Calculated properties

formula, space group, case, functional, remark, κ_lat perpendicular to c at 300 K [W/(m K)], lattice thermal conductivity along the c axis at 300 K [W/(m K)]
4H-SiC, P6_3mc, "Mg substituting for Si (Mg_Si), 4H, Si(k) site, q = -2, defect concentration 1×10²⁰ cm⁻³, free-carrier scattering neglected", r2SCAN + T-matrix and Boltzmann transport, this method missed its lab check on dopants that give free carriers; the defect's scattering is probably a little low, 314, 267